Calculated properties

WC-type RuB, uniaxially strained by -0.8% along [11-20] by PBEsol → volume 9.9 Å³/atom
Al3Cu4PtNi2 (P3m1, trigonal), under 4 GPa pressure by PET-OMat-S (machine-learned potential) → volume 13.8 Å³/atom